## monoclinic HfO2 (P2_1/c), missing Hf atom, net spin 0 μB at charge -2 and 1 μB at charge -3, in a metastable form at charge -3
DD-r2SCAN + one-dimensional multiphonon theory with HSE06 coupling results
remark: one charge is never the lowest (negative U); a lower electronic state was found; the carrier changes its orbital on the way; one vibration describes it poorly; the host also self-traps holes; other routes probably dominate; such values missed their lab check badly, and real capture can be far faster
direct non-radiative multiphonon capture cross-section for holes at 300 K, defect initially in charge state -3: 1.5e-15 cm²